compound & space group & case & method & remark & result \\
\hline
SnAgPd & P4/nmm & - & GGA-PBEsol & - & DOS within ~0.2 eV of E$_{F}$ 0.428 states/eV per atom \\
boron monoselenide & Fmm2 & - & MN15 & - & computed band gap 4.3 eV \\
Al$_{5}$In$_{2}$As$_{6}$Sb & R3m & under uniaxial strain of +0.75% in the [1$\bar{1}$00] direction & r²SCAN & - & volume per atom 25 Å³/atom \\
GaHg$_{2}$CuSe$_{4}$ & Fmm2 & - & mBEEF & doubtful: it includes the strain energy of another functional's geometry & total-energy difference E − E(ordered I$\bar{4}$) 11.76 meV per atom \\
Rh$_{2}$SrS$_{6}$ & P$\bar{3}$1m & - & GGA-PBEsol & - & K$_{0}$ 93 GPa \\
Pb3SnSe4 & C2/m & at 2 GPa & HSE & - & computed band gap 0.3 eV \\
C26H26Cl2N2S3 & P-1 & - & PBEsol+D3(BJ) & - & effective mass of electrons 1.95 m₀ \\
Bi$_{3}$Ga$_{3}$Au$_{4}$ & P3m1 & - & GGA-PBEsol & - & formation energy -0.1 eV/atom \\
AgNa$_{2}$RbO$_{2}$ & I4/mmm & using the CsNa$_{2}$AgO$_{2}$ cell parameters & GGA-PBEsol & - & average nearest-neighbour interatomic distance 2.309 angstrom; average of the 14 shortest interatomic distances from the Rb site 3.358 angstrom \\
Au$_{3}$BrI$_{2}$ & Imm2 & - & LDA & doubtful: the gap is so narrow that the bands may be crossed or inverted & computed band gap 0.1 eV \\
TlCs$_{2}$Cl$_{5}$ & I4mm & under uniaxial strain of -1.5% in the [110] direction & HSE & - & average transverse strain 0.722 % \\
CdPb5O6 & - & sheet, on the lattice of CdSn5O6 & GGA-PBEsol & - & computed lowest direct bandgap 2.149 eV \\